Simulation summary

crystal & symmetry & functional & computed minimum direct band gap [eV] \\
\hline
rhombohedral NaSe (sodium diselenide) & #160 & BLYP & 0.272 \\